Calculated properties

We ran GGA-PBEsol on a neutral antimony vacancy (V(Sb)) (site 4 of 5) in Al₆Sb₅As (Pm, #6) (24-site supercell) and found that its average nearest-neighbor outward relaxation at the defect site is -0.245 Å and its displacement d_max of the most displaced host atom is 0.892 Å.

We ran GGA-PBE on a neutral aluminum-on-tantalum antisite (Al(Ta)) in TaNbAl₆ (P4/mmm, #123) (32-site supercell) and found that its average nearest-neighbor outward relaxation at the defect site is 0.018 Å and its displacement d_max of the most displaced host atom is 0.041 Å.